Computed values

compound  symmetry  functional  ΔE<sub>mix</sub> vs. P1 Zr<sub>2</sub>TaNb<sub>5</sub>S<sub>12</sub> and P1 Hf<sub>2</sub>TaNb<sub>5</sub>S<sub>12</sub> [meV/atom]
HfZrTaNb5S12  P1  LC-ωPBE  0.067